With r2SCAN+D3(BJ)-ATM, we obtain for a neutral Mg vacancy (next to 8 Ca and 6 Mg) in Ca3Mg2Al (space group P2/m) (48-atom cell, from the pure elements) (remark: doubtful: it includes the strain energy of another functional's geometry) an E_form of 0.92 eV. With SevenNet-l3i5 (machine-learned potential), we obtain for a neutral V(Sr) center in SrPtAl6 (space group No. 123) (pure-element reservoirs, 32-atom supercell) an E_form of 2.12 eV. With GGA-PBEsol, we obtain for Y4Co3Ga (space group No. 25) a ΔE_f of -0.28 eV/atom. With GGA-PBEsol, we obtain for a neutral V(Bi) center (site 1 of 3) in RhAu2Bi4 (space group No. 12) (pure-element reservoirs, 28-atom supercell) an E_form of 1.55 eV.